Simulation summary

Compound	Symmetry	System	Theory	Remark	Result
α-cristobalite SiO2(101) slab bearing 4.9 single silanols (≡Si-OH) per square nanometer of surface	-	band of the Si-O stretch of OH bonded to Si (one mode per cell) at the reacting site after the step O-H* + Ru(EtCp)(dmpd) → O-Ru(EtCp)* + Hdmpd (dmpd = 2,4-dimethylpentadienyl), supercell cross-section 1.6 nm²	PBEsol	not checked against measurements; the product may have lower forms	infrared intensity per cell for polarization perpendicular to the surface 44 km/mol
CF2 on the fluorinated (111) surface of bixbyite Y2O3 carrying 9.3 F atoms per nm²	-	molecular adsorption, coverage 0.52 nm⁻²	r2SCAN+rVV10	not checked against measurements; one of several forms of this termination; at best metastable, as a reacted form is lower in r2SCAN+rVV10	adsorption energy E_ads (negative = exothermic) -1.87 eV
[AsO(C2H4NO2)2(OH)2]− in water	-	trigonal bipyramidal, singlet, ligand bound by 2 amine N; ligand, in any protonation state: glycinate	B3LYP-D4/C-PCM with no outer waters	-	highest ν_harm 3512 cm⁻¹
bare (110)-oriented InP substrate	-	etch step *In + *PH2 + HF(g) → *In-F + PH3(g) (HF turning PH2 into PH3; once the site has reacted with 2 HF), supercell cross-section 1.47 nm²	r2SCAN+rVV10	not checked against measurements; a higher saddle may lie on the way; the saddle covers only a later part of the step	E(TS) − E(adsorbed reactants) 0.46 eV; TS energy relative to isolated reactants -0.21 eV
[Au(NH2OH)2]+ in aqueous media	-	linear, singlet, ligand bound by 2 amine N, protonated at O on N ×2; ligand, in any protonation state: hydroxylamine	ωB97M-V/SMD//B3LYP-D4 with no outer waters	-	net atomic charge of gold from intrinsic atomic orbitals 0.51 e; mean intrinsic atomic orbital (IAO) charge per NH2OH ligand 0.25 e; most positive H atomic charge (IAO) 0.431 e
P diffusing along a symmetric Σ5 (310)[001] tilt boundary in BCC molybdenum	-	-	RPBE	the same calculation in r2SCAN missed its lab check	energy of P in the substitutional position above its ground-state configuration there 0.41 eV; energy difference between the P interstitial or interstitialcy and the most stable state of P there 0.00 eV
product complex of the gas-phase abstraction Mo((CH3)3CN)2Cl2 + SiH3 → Mo((CH3)3CN)2Cl + SiH3Cl	-	in the doublet electronic state	r2SCAN-D4//ωB97X-D3(BJ)	not checked against measurements	relative enthalpy at 298 K (vs. separated reactants) -50.9 kJ/mol
bilayer of GaSe-type Ga2SSe (S-Ga-Ga-Se from the bottom) in AbbA CbbC stacking	-	site order: bottom to top, uppercase = anion	rev-vdW-DF2	not checked against measurements; sensitive to the choice of valence shells	ΔE relative to AbbA BaaB stacking -1.80 meV per unit cell; spacing of the atomic planes bounding the van der Waals gap 3.144 Å
diamond cubic Si	Fd-3m	Au on Si's site next to Ga on Si's site, net spin 2 μB at charge 0 and 1 μB at charge -1	HSE06	the spin is unsure	generalised configuration coordinate offset ΔQ between the 0 and -1 charge states 2.40 amu^½ Å; maximum displacement of any atom between the q = 0 and q = -1 geometries 0.12 Å
interstitially incorporated Pd in amorphous W2C	-	seeded in the largest open-volume sites and relaxed, site-averaged	r²SCAN	a learned potential made the glass	atoms-in-molecules (AIM) charge on Pd at the saddle of the easiest diffusion jump -0.48 e; volume enclosed by the zero-flux surfaces around Pd at the lowest-barrier hop's saddle point 16.2 Å^3; Pd magnetic moment at the saddle point of the easiest hop 0 μB; nearest-neighbor distance of Pd at the saddle point of the lowest-barrier hop 2.25 Å
amorphous In-Ga mixed oxide with a molar In-to-Ga ratio of 2:1	-	In atom (bonded to 6 O; 2.98 Å from the defect) at interstitial H (charge +1; as a hydroxyl; nearest metals In at 2.5 Å, In at 2.6 Å, Ga at 2.6 Å, In at 3.0 Å and In at 3.3 Å)	HSE06 on r2SCAN geometries	such values missed their lab check, which had only other elements; a learned potential made the glass	quadrupole coupling constant C_Q of ¹¹⁵In 281 MHz
corundum (Al2O3)	-	Mg–C complex (Mg(Al)–C(Al)), charge +3, spin 3/2, about C1 symmetry, nucleus: C with 3 O at 1.28 to 1.31 Å, part of the defect, 2.8 Å from the atom with the most spin	r2SCAN on HSE06 geometries	the ground state is unsure; in a test radical the isotropic part was over 25% off the all-electron value	A_iso(¹³C) 0.18 MHz; dipolar ¹³C hyperfine coupling constant T (A∥ = a_iso + 2T) 0.56 MHz
amorphous In2O3	-	O atom (bonded to 4 In; 3.64 Å from the defect) at an O vacancy (charge 0; the missing O was bonded to 4 In; nearest metals In at 1.9 Å, In at 2.1 Å, In at 2.3 Å, In at 2.8 Å and In at 3.9 Å)	r²SCAN	not checked against measurements; a learned potential made the glass; the structure isn't a minimum in HSE06; it may ionize in a larger cell; with the core hole its sign may differ	initial-state ΔBE(O 1s) vs. the O mean in the defect-free film -0.38 eV; initial-state ΔBE(O 1s) vs. the same atom without the defect -0.22 eV
InAs	F-43m, no. 216	(110) equi-biaxial tensile straining with free Poisson relaxation perpendicular to the plane	r²SCAN	-	mean in-plane true stress σ∥ (biaxial ε = 0.8%) 0.89 GPa; mean in-plane true stress σ∥ (biaxial ε = 2%) 2.18 GPa; mean in-plane true stress σ∥ (biaxial ε = 4%) 4.15 GPa; mean in-plane true stress σ∥ (biaxial ε = 6%) 5.84 GPa; mean in-plane true stress σ∥ (biaxial ε = 8%) 7.21 GPa; mean in-plane true stress σ∥ (biaxial ε = 10%) 8.29 GPa
V_O + N near the interface of amorphous HfO2 on single-layer MoS2	-	d_int = 1.1 Å (in a-HfO2, from interface #1)	HSE06+D3(BJ)	one site in one model; shallow levels aren't counted; the defect moves or rebonds away from this site; a stable charge may be missing; a more oxidized form may be more stable	stable charge state with the Fermi level at the VBM of monolayer MoS2 3 e; most stable charge state for EF at the CBM of single-layer MoS2 -1 e
amorphous HfO2 surface with 6.7 nm⁻² OH, modified by OH→Br replacement at 0.8 nm⁻²	-	recoil ejection of HfBr from the surface, single trajectory, 15.79 eV kick to the whole HfBr group along the outward normal (6 Hf-O surface bonds, Hf 2.37 Å below the topmost atom), 1.19 nm² cell at 0 K, fragment taken as the kicked atoms with the ligands they carried, less any lost on the way	r2SCAN molecular dynamics	may be off, as the trajectory didn't conserve energy well; a learned potential made the glass	normal kinetic energy of the departing fragment at 16.3 fs 13.67 eV; normal kinetic energy of the departing fragment at 32.8 fs 10.82 eV; normal kinetic energy of the departing fragment at 50.8 fs 8.72 eV; normal kinetic energy of the departing fragment at 70.3 fs 8.65 eV; normal kinetic energy of the departing fragment at 91.3 fs 6.13 eV; normal kinetic energy of the departing fragment at 118.3 fs 3.57 eV
substrate-free Hf0.5Zr0.5O2 film 6 cation layers thick, cut parallel to the (100) plane of the antipolar Pbca crystal	-	indexed using lattice parameters 10.0, 5.2 and 5.1 Å, Hf planes alternating with Zr planes, 2 additional peroxidic O per 27 Å² on each of the two surfaces	r2SCAN+rVV10	not checked against measurements; the k-mesh can miss a band edge	bulk-referenced electron affinity (average of the two surfaces) 5.08 eV
In diffusion along the coincidence interface of Cu(111) with N-terminated WC-type TaN(0001)	-	4:3 heterointerface supercell, azimuthal angle 30°, misfit strain of -0.6% and -0.6% accommodated in TaN	r²SCAN	this method missed its lab check; an idealized interface	energy of In in the substitutional position above its ground-state configuration there 0.00 eV; energy difference between the substitutional In–vacancy pair on Cu sites and the most stable state of In there 0.07 eV
CH3CCHC(CH2)O adsorbed on the Al/Cu-terminated (101) surface of θ-CuAl2	-	-	rev-vdW-DF2	-	d_min(C–Al), adsorbate C to surface Al 1.99 Å; d_min(O–Al), adsorbate O to surface Al 1.94 Å; d_min(C–Cu), adsorbate C to surface Cu 2.18 Å; r_max(C–C), adsorbate-internal bonds 1.51 Å; internal C-O bond length of the adsorbate 1.36 Å
O-deficient, Sc-doped monoclinic Hf0.25Zr0.75O2 (P21/c), 12.5% of cation sites holding Sc and 3.12% of O sites empty for charge neutrality	-	zero stress, one Zr21Hf7Sc4O62 special quasirandom structure (SQS)	r²SCAN	not checked against measurements	relative energy with respect to the ferroelectric Pca2_1 phase -48.4 meV per formula unit
loss of H⁺ from the neutral complex [Sr(C4H4O6)(H2O)6] to give [Sr(C4H4O6)(OH)(H2O)5]⁻ in water	-	ligand, in any protonation state: L-tartrate	LC-ωPBE-D3(BJ)/SMD//B3LYP-D4 with no outer waters and a literature proton hydration energy	the same calculation in ωB97M-V/SMD missed its lab check; the method's mean absolute error on like measurements is 4.1 log units	acid dissociation constant (pKa) at 25 °C 19.1
RhSi	Pnma, no. 62	Re at the Rh position, chemical potentials bounded by the elemental phases or spontaneous vacancy formation, competing compounds not considered	PBEsol on r2SCAN geometries	not checked against measurements	Re impurity formation energy in the Rh-rich limit, referenced to bulk Re 1.61 eV; Re impurity formation energy in the Si-rich limit, referenced to bulk Re -0.16 eV
gas-phase formation of Rh(SiCl3)Cl2 and HCl from RhCl3 and SiHCl3 by silylation	-	-	ωB97X-D3(BJ)	a ground state's spin is unsure	newly formed Rh–Si bond distance in product 1 2.22 Å; Mayer bond index for the Rh-Si bond formed in the first product 1.08; Hirshfeld stockholder charge on the first product's rhodium atom 0.35 e
2H-MoTe2	P63/mmc	interstitial Al	r2SCAN+rVV10 with HSE06 band edges	a lower state may be missing	ZPL of the conduction-band-to-defect transition (initial charge state 0) 0.62 eV; reorganization energy for electron capture by the q = 0 defect 0.04 eV; emission FWHM at 300 K for electron capture in charge state 0 0.11 eV